First-principles data

Within rev-vdW-DF2, cyclo[CH2CH2CH2CHCH]* → cyclo[CH2CH2CHCHCH]* + H* on Co(0001) is found to have a TS C···H distance (bond cleavage) of 1.51 angstrom, a ν_imag of the transition state (magnitude, slab frozen) of 852 1/cm, a net adsorbate charge at the transition state from Bader analysis of -0.42 e and a zero-point vibrational energy correction to the forward reaction barrier of -0.16 eV.
Within rev-vdW-DF2, CH3CHNHCH3* dissociation to CH3CNHCH3* + H* at the (111) surface of rhodium is found to have a TS C···H distance (bond cleavage) of 1.50 angstrom, a ν_imag of the transition state (magnitude, slab frozen) of 722 1/cm, a net adsorbate charge at the transition state from Bader analysis of -0.01 e and a zero-point vibrational energy correction to the forward reaction barrier of -0.15 eV.
CHNH2(ads) → CNH2(ads) + H(ads) on Si-terminated PtSi(011) (axes b < a < c) was studied in rev-vdW-DF2, where its TS C···H distance (bond cleavage) equals 1.64 angstrom, its ν_imag of the transition state (magnitude, slab frozen) equals 1012 1/cm, its net adsorbate charge at the transition state from Bader analysis equals -0.88 e and its zero-point vibrational energy correction to the forward reaction barrier equals -0.17 eV.
the elementary step cyclo[C(CH)CHCHCHCH]* + O* -> cyclo[C(C)CHCHCHCH]* + OH* on the Ru(0001) surface was studied in rev-vdW-DF2, where its TS C···H distance (bond cleavage) equals 1.45 angstrom, its H···O distance in the TS geometry (bond making) equals 1.26 angstrom, its ν_imag of the transition state (magnitude, slab frozen) equals 1564 1/cm, its net adsorbate charge at the transition state from Bader analysis equals -1.39 e and its zero-point vibrational energy correction to the forward reaction barrier equals -0.14 eV.
the reaction CH3CH(CH3)CH3* → CH3CH(CH2)CH3* + H* on Al-terminated RuAl(100) was studied in rev-vdW-DF2, where its TS C···H distance (bond cleavage) equals 1.53 angstrom, its ν_imag of the transition state (magnitude, slab frozen) equals 1342 1/cm, its net adsorbate charge at the transition state from Bader analysis equals -0.67 e and its zero-point vibrational energy correction to the forward reaction barrier equals -0.17 eV.
Within rev-vdW-DF2, the elementary step CH3CH(CH3)CH3* + * → CH3CH(CH2)CH3* + H* on Al3Ti(110) with Al termination is found to have a TS C···H distance (bond cleavage) of 1.65 angstrom, a ν_imag of the transition state (magnitude, slab frozen) of 1181 1/cm, a net adsorbate charge at the transition state from Bader analysis of -0.95 e and a zero-point vibrational energy correction to the forward reaction barrier of -0.18 eV.
the reaction Mo(N(CH3)2)* + O* → Mo(CH3NCH2)* + OH* on Mo(321) was studied in rev-vdW-DF2, where its TS C···H distance (bond cleavage) equals 1.48 angstrom, its H···O distance in the TS geometry (bond making) equals 1.17 angstrom, its ν_imag of the transition state (magnitude, slab frozen) equals 1293 1/cm, its net adsorbate charge at the transition state from Bader analysis equals -1.08 e and its zero-point vibrational energy correction to the forward reaction barrier equals -0.15 eV.
Within rev-vdW-DF2, the reaction Cu(dmap)2* → Cu(CH3N(CH3)CH2C(CH3)O)(dmap)* + H* on Al-terminated θ-CuAl2(001) (dmap: 1-dimethylamino-2-propoxide) (remark: the barrier may be too low, as DFT didn't follow the whole path) is found to have a TS C···H distance (bond cleavage) of 1.97 angstrom, a ν_imag of the transition state (magnitude, slab frozen) of 310 1/cm, a net adsorbate charge at the transition state from Bader analysis of -2.86 e and a zero-point vibrational energy correction to the forward reaction barrier of -0.23 eV.
Within rev-vdW-DF2, the elementary step cyclo[CH(O)CHCHCHCHCH]* + O* -> cyclo[CCHCH(O)CHCHCH]* + OH* on the Ir(111) surface is found to have a TS C···H distance (bond cleavage) of 1.46 angstrom, a H···O distance in the TS geometry (bond making) of 1.26 angstrom, a ν_imag of the transition state (magnitude, slab frozen) of 1661 1/cm, a net adsorbate charge at the transition state from Bader analysis of -1.21 e and a zero-point vibrational energy correction to the forward reaction barrier of -0.18 eV.
the reaction Ni(Cp)* → Ni(cyclo[CCHCHCHCH])* + H* on Al/Ni-terminated NiAl(110) precovered with 3.2 I per nm² (0.94 nm² cell) was studied in rev-vdW-DF2 (remark: the barrier may be too high, as the path starts above the reactants' lowest state), where its TS C···H distance (bond cleavage) equals 1.65 angstrom, its ν_imag of the transition state (magnitude, slab frozen) equals 813 1/cm, its net adsorbate charge at the transition state from Bader analysis equals -1.00 e and its zero-point vibrational energy correction to the forward reaction barrier equals -0.19 eV.
the reaction chd* → cyclo[CH2CHCHCHCHCH]* + H* on W(110) (chd: 1,3-cyclohexadiene) was studied in rev-vdW-DF2, where its TS C···H distance (bond cleavage) equals 1.48 angstrom, its ν_imag of the transition state (magnitude, slab frozen) equals 862 1/cm, its net adsorbate charge at the transition state from Bader analysis equals -1.03 e and its zero-point vibrational energy correction to the forward reaction barrier equals -0.10 eV.
the reaction HCN* → CN* + H* on Si/Ti-terminated C54-TiSi2(131) (axes a < b < c) was studied in rev-vdW-DF2, where its TS C···H distance (bond cleavage) equals 1.54 angstrom, its ν_imag of the transition state (magnitude, slab frozen) equals 911 1/cm, its net adsorbate charge at the transition state from Bader analysis equals -1.25 e and its zero-point vibrational energy correction to the forward reaction barrier equals -0.15 eV.
the reaction cyclo[CH2CH2CH2CH2CH]* → cyclo[CH2CH2CH2CHCH]* + H* on Al-terminated γ-TiAl(110) was studied in rev-vdW-DF2, where its TS C···H distance (bond cleavage) equals 1.50 angstrom, its ν_imag of the transition state (magnitude, slab frozen) equals 1016 1/cm, its net adsorbate charge at the transition state from Bader analysis equals -0.89 e and its zero-point vibrational energy correction to the forward reaction barrier equals -0.17 eV.
the reaction CHCHCHCHC* → CHCCHCHC* + H* on Ni(111) was studied in rev-vdW-DF2, where its TS C···H distance (bond cleavage) equals 1.52 angstrom, its ν_imag of the transition state (magnitude, slab frozen) equals 816 1/cm, its net adsorbate charge at the transition state from Bader analysis equals -0.82 e and its zero-point vibrational energy correction to the forward reaction barrier equals -0.16 eV.
Within rev-vdW-DF2, *C2H2 → *CHC + *H on the Al/Sc-terminated Al3Sc(111) facet is found to have a TS C···H distance (bond cleavage) of 1.57 angstrom, a ν_imag of the transition state (magnitude, slab frozen) of 1086 1/cm, a net adsorbate charge at the transition state from Bader analysis of -1.99 e and a zero-point vibrational energy correction to the forward reaction barrier of -0.19 eV.
the reaction CH2CHCH* → CHCHCH* + H* on Si-terminated IrSi(011) (axes b < a < c) was studied in rev-vdW-DF2, where its TS C···H distance (bond cleavage) equals 1.39 angstrom, its ν_imag of the transition state (magnitude, slab frozen) equals 877 1/cm, its net adsorbate charge at the transition state from Bader analysis equals -1.18 e and its zero-point vibrational energy correction to the forward reaction barrier equals -0.18 eV.